Relaxed structures from a DFT study of an As vacancy near the interface of pseudomorphic In0.5Ga0.5P on GaAs(001)

They can include metastable forms and reference structures, such as a clean host or a free molecule. Learned potentials proposed many of the starting structures, and made any amorphous part.

A periodic cell (As95Ga152In40P96, charge -3), relaxed in HSE06:
383
Lattice="11.3359 11.3359 0 -11.3359 11.3359 0 0 0 33.8213" pbc="T T T"
Ga -0.002 0.004 0.643
Ga -2.835 2.837 0.614
Ga 2.832 2.837 0.613
Ga -5.669 5.671 0.646
Ga -0.002 5.67 0.646
Ga 5.665 5.67 0.644
Ga -8.504 8.507 0.611
Ga -2.836 8.504 0.614
Ga 2.832 8.503 0.615
Ga 8.5 8.505 0.612
Ga -5.671 11.339 0.644
Ga -0.003 11.338 0.646
Ga 5.666 11.338 0.646
Ga -2.838 14.172 0.612
Ga 2.831 14.173 0.614
Ga -0.003 17.008 0.643
As 1.402 1.444 2.049
As 7.069 7.112 2.047
As -7.079 9.905 2.048
As 4.257 9.903 2.05
As -4.268 12.78 2.048
As 1.4 12.779 2.05
As 7.07 12.78 2.049
As -7.079 15.571 2.049
As -1.413 15.572 2.046
As 4.258 15.572 2.049
As 1.401 18.45 2.045
As -1.41 21.24 2.047
As -1.41 4.235 2.051
As -4.266 7.111 2.05
As 1.402 7.11 2.051
As -1.411 9.902 2.051
Ga -8.507 11.344 3.45
Ga -2.841 11.343 3.449
Ga 8.499 11.343 3.45
Ga -2.84 17.01 3.448
Ga 2.829 17.015 3.446
Ga -0.004 2.84 3.493
Ga -2.838 5.674 3.452
Ga 2.829 5.673 3.452
Ga -5.674 8.51 3.49
Ga -0.005 8.507 3.493
Ga 5.663 8.507 3.491
Ga 2.829 11.342 3.451
Ga -5.674 14.176 3.491
Ga -0.009 14.177 3.488
Ga 5.664 14.177 3.491
Ga -0.004 19.846 3.489
As -4.253 4.267 4.889
As 1.415 4.268 4.89
As -1.429 7.086 4.89
As 4.239 7.085 4.889
As -9.921 9.937 4.887
As -4.256 9.938 4.887
As 1.415 9.935 4.889
As 7.084 9.935 4.886
As -7.098 12.755 4.888
As -1.432 12.755 4.886
As 4.239 12.754 4.887
As 9.908 12.754 4.889
As -4.254 15.604 4.887
As 1.411 15.609 4.879
As -1.429 18.423 4.884
As 4.238 18.425 4.886
Ga -0.005 0.012 6.318
Ga -2.839 2.845 6.316
Ga 2.827 2.844 6.317
Ga -5.676 5.681 6.314
Ga -0.007 5.677 6.321
Ga 5.66 5.675 6.318
Ga -8.509 8.516 6.313
Ga -2.844 8.514 6.312
Ga 2.826 8.509 6.315
Ga 8.496 8.511 6.311
Ga -5.677 11.347 6.317
Ga -0.011 11.346 6.314
Ga 5.662 11.345 6.315
Ga -2.846 14.179 6.313
Ga 2.82 14.186 6.301
Ga -0.008 17.017 6.313
As 1.406 1.433 7.733
As -1.425 4.261 7.733
As 4.241 4.262 7.733
As -4.263 7.101 7.728
As 1.407 7.097 7.733
As 7.078 7.097 7.727
As -7.097 9.935 7.732
As -1.429 9.93 7.727
As 4.245 9.928 7.727
As 9.912 9.929 7.728
As -4.267 12.769 7.732
As 1.404 12.774 7.717
As 7.076 12.764 7.728
As -1.426 15.598 7.724
As 4.234 15.601 7.718
As 1.406 18.438 7.727
Ga 2.822 11.357 9.142
Ga 5.649 14.185 9.142
Ga -0.007 2.851 9.169
Ga -2.843 5.687 9.16
Ga 2.822 5.678 9.168
Ga -5.68 8.519 9.157
Ga -0.016 8.513 9.159
Ga 5.66 8.509 9.158
Ga -2.849 11.349 9.157
Ga 8.499 11.35 9.16
Ga -8.511 11.357 9.169
Ga -5.685 14.181 9.168
Ga -0.014 14.182 9.154
Ga -2.844 17.013 9.156
Ga 2.823 17.02 9.155
Ga -0.004 19.858 9.16
As 1.405 9.948 10.547
As 7.055 15.601 10.548
As -1.428 1.434 10.574
As 1.404 4.266 10.583
As -7.1 7.105 10.57
As -1.426 7.099 10.576
As 4.243 7.101 10.571
As -9.935 9.944 10.58
As -4.267 9.934 10.571
As 7.079 9.927 10.567
As -7.11 12.783 10.592
As -1.43 12.77 10.569
As 4.245 12.764 10.559
As -4.265 15.602 10.572
As 1.41 15.593 10.566
As -1.419 18.431 10.563
Ga 0.006 0.047 12.026
Ga -2.86 2.863 11.983
Ga 2.809 2.864 12.049
Ga -5.675 5.689 11.994
Ga -0.009 5.683 12.026
Ga 5.642 5.668 12.011
Ga -8.51 8.53 12.002
Ga -2.85 8.517 12.005
Ga 2.81 8.529 11.982
Ga 8.504 8.512 11.995
Ga -0.018 11.341 11.993
Ga 5.661 11.348 11.996
Ga -5.685 11.355 11.998
Ga -2.855 14.178 12.002
Ga 2.828 14.174 11.996
Ga -0.005 17.013 11.993
As -1.489 4.285 13.385
As -4.26 7.088 13.41
As 1.408 7.143 13.388
As -1.429 9.936 13.408
As 4.245 9.932 13.399
As 9.909 9.942 13.406
As -7.116 9.964 13.423
As 1.422 12.74 13.405
As -4.275 12.768 13.422
As 7.086 12.752 13.4
As -1.425 15.598 13.406
As 4.243 15.598 13.401
As -4.244 18.421 13.398
As 1.417 18.424 13.407
As 1.358 1.489 13.474
As 4.198 4.322 13.453
Ga -5.673 8.526 14.799
Ga 5.684 8.519 14.81
Ga -2.855 11.333 14.841
Ga -5.721 14.192 14.822
Ga -0.004 14.161 14.806
Ga 5.679 14.185 14.817
Ga 2.836 17.011 14.847
Ga -0.002 19.858 14.812
Ga -0.094 2.969 14.919
Ga -2.785 5.756 14.899
Ga 2.757 5.771 14.933
Ga -0.096 8.441 14.857
Ga 2.817 11.311 14.865
Ga 8.498 11.347 14.865
Ga -8.524 11.401 14.866
Ga -2.842 17.007 14.851
As -7.069 7.107 16.236
As 4.304 7.16 16.24
As 1.414 9.846 16.234
As -4.241 9.874 16.248
As 7.079 9.906 16.239
As -1.4 12.756 16.238
As 4.263 12.767 16.23
As -4.263 15.566 16.241
As 1.409 15.561 16.236
As 7.102 15.559 16.229
As -1.407 18.448 16.24
As 1.403 21.252 16.246
Ga 1.431 4.265 16.271
As -7.114 12.821 16.298
As 9.88 12.772 16.254
As -1.21 6.897 16.356
Ga -0.002 0.036 17.647
Ga -5.64 5.652 17.622
Ga 5.656 5.671 17.642
Ga -2.731 8.385 17.566
Ga -5.668 11.334 17.616
Ga 0.016 11.287 17.625
Ga 0.002 17.003 17.637
Ga -8.497 8.509 17.663
Ga 2.832 8.45 17.741
Ga 8.501 8.511 17.682
Ga 5.664 11.331 17.651
Ga -2.831 14.157 17.662
Ga 2.841 14.157 17.673
Ga -2.822 2.851 17.755
Ga 2.759 2.918 17.777
P -1.397 4.382 18.8
P 1.489 6.823 18.773
P -4.159 6.97 18.94
P -1.441 9.934 18.939
P 4.26 4.335 19.031
P -7.13 9.992 18.968
P 4.203 10.006 18.97
P 9.866 10.007 18.973
P -9.864 12.64 19.031
P -4.171 12.642 18.962
P 7.123 12.648 18.978
P 1.477 12.651 18.959
P -1.469 15.664 18.965
P 4.201 15.664 18.96
P -4.186 18.336 18.971
P 1.478 18.336 18.965
In 0.098 8.341 20.214
In -0.065 2.893 20.292
Ga -2.765 5.557 20.303
Ga 2.839 5.734 20.349
In -5.631 8.469 20.324
In 5.668 8.502 20.371
Ga -8.504 11.31 20.414
Ga -2.793 11.28 20.36
Ga 2.834 11.312 20.404
Ga 8.502 11.341 20.412
In -5.625 14.151 20.378
In 0.007 14.152 20.358
In 5.669 14.157 20.372
Ga -2.828 17 20.402
Ga 2.845 16.996 20.394
In 0.004 19.84 20.366
P -1.521 7.066 21.73
P -4.116 4.218 21.792
P 1.559 4.227 21.752
P 4.15 7.101 21.821
P 1.529 9.836 21.752
P -9.784 9.87 21.826
P -4.107 9.874 21.782
P 7.218 9.89 21.812
P -1.531 12.744 21.788
P -7.193 12.755 21.801
P 4.118 12.762 21.807
P 9.808 12.774 21.8
P -4.092 15.553 21.822
P 1.547 15.557 21.798
P -1.532 18.435 21.808
P 4.144 18.433 21.792
In 0.014 5.65 23.14
Ga 2.829 2.839 23.189
Ga -2.795 8.459 23.171
Ga 2.841 8.498 23.212
In -11.332 11.336 23.181
In -5.648 11.313 23.173
In 0.018 11.288 23.153
In 5.669 11.329 23.191
Ga -2.805 14.148 23.228
Ga 2.835 14.158 23.231
Ga 8.503 14.155 23.216
In -5.653 16.994 23.191
In 0.009 16.994 23.191
In 5.684 16.984 23.175
Ga -2.828 19.832 23.235
Ga 2.849 19.813 23.232
P 4.143 4.244 24.623
P -1.519 4.251 24.616
P -4.119 7.067 24.613
P 1.533 7.063 24.616
P -7.182 9.912 24.631
P -1.523 9.901 24.612
P 4.138 9.92 24.636
P 9.817 9.921 24.638
P -9.793 12.742 24.622
P -4.126 12.729 24.628
P 1.525 12.721 24.62
P 7.2 12.737 24.638
P -1.513 15.58 24.642
P 4.143 15.587 24.632
P -4.126 18.403 24.643
P 1.539 18.398 24.642
In 0.006 2.828 26.024
Ga -2.822 5.656 26.026
Ga 2.838 5.661 26.027
In -5.648 8.485 26.028
In 0.009 8.486 26.025
In 5.671 8.494 26.038
Ga -8.493 11.331 26.031
Ga -2.82 11.314 26.029
Ga 2.837 11.329 26.042
Ga 8.505 11.329 26.044
In 0.012 14.149 26.041
In -5.662 14.159 26.027
In 5.671 14.162 26.04
Ga -2.822 16.994 26.048
Ga 2.842 16.99 26.049
In 0.008 19.831 26.041
P 1.534 4.249 27.459
P -4.133 4.252 27.461
P -1.525 7.073 27.46
P 4.139 7.073 27.463
P -9.798 9.92 27.463
P -4.13 9.913 27.462
P 1.529 9.914 27.462
P 7.199 9.916 27.468
P -7.19 12.742 27.462
P -1.527 12.734 27.463
P 4.139 12.744 27.469
P 9.813 12.746 27.463
P -4.135 15.58 27.464
P 1.534 15.578 27.471
P -1.521 18.411 27.472
P 4.149 18.411 27.463
Ga -2.83 2.831 28.857
In -5.661 5.661 28.893
In 0.004 5.661 28.887
Ga -8.494 8.498 28.857
Ga -2.827 8.493 28.858
Ga 2.836 8.496 28.858
In -11.331 11.333 28.89
In -5.661 11.328 28.888
In 0.004 11.326 28.894
In 5.669 11.331 28.894
Ga -8.498 14.166 28.854
Ga -2.831 14.16 28.858
Ga 2.838 14.163 28.868
In -5.665 16.998 28.889
In 0.006 16.995 28.897
Ga -2.831 19.833 28.862
P -1.541 4.231 30.298
P 4.126 4.23 30.297
P -4.123 7.101 30.3
P 1.542 7.1 30.297
P -7.207 9.899 30.298
P -1.541 9.896 30.301
P 4.124 9.898 30.299
P 9.796 9.9 30.298
P -9.791 12.77 30.296
P -4.125 12.766 30.299
P 1.541 12.766 30.302
P 7.211 12.77 30.298
P -1.543 15.563 30.299
P 4.129 15.567 30.302
P -4.126 18.436 30.298
P 1.547 18.438 30.298
In 0.002 2.833 31.725
Ga -2.832 5.666 31.696
Ga 2.834 5.667 31.694
In -5.666 8.5 31.727
In 0.002 8.499 31.727
In 5.668 8.5 31.726
Ga -8.5 11.336 31.693
Ga -2.833 11.333 31.696
Ga 2.834 11.333 31.698
Ga 8.503 11.336 31.695
In -5.668 14.168 31.724
In 0 14.167 31.729
In 5.67 14.168 31.729
Ga -2.834 17.002 31.694
Ga 2.836 17.004 31.697
In 0.002 19.837 31.725
P -4.195 4.336 33.138
P 1.472 4.336 33.136
P -1.475 7.002 33.139
P 4.192 7.003 33.137
P -9.864 10.006 33.134
P -4.196 10.003 33.138
P 1.471 10.002 33.139
P 7.139 10.005 33.136
P -7.143 12.672 33.136
P -1.476 12.67 33.138
P 4.192 12.671 33.138
P 9.861 12.673 33.136
P -4.198 15.672 33.136
P 1.472 15.672 33.137
P -1.475 18.34 33.135
P 4.194 18.34 33.138
